Computed values

Formula	Space group	System	Functional	Remark	¹³C Fermi contact term a [MHz]	Dipolar ¹³C hyperfine coupling constant T (A∥ = a_iso + 2T) [MHz]	Voronoi spin population of the atom [electrons]
4H-SiC	P63mc	vacancy of Si next to interstitial H, 4H polytype, charge 0, spin 3/2, on the hexagonal site of Si, about C3v symmetry, nucleus: C with 1 H at 1.11 Å and 3 Si at 1.87 Å, 3.34 Å from the atom with the most spin	DD-PBE0 on HSE06 geometries	a state with opposed spins is lower; not HSE06's ground state	6.43	1.65	0.041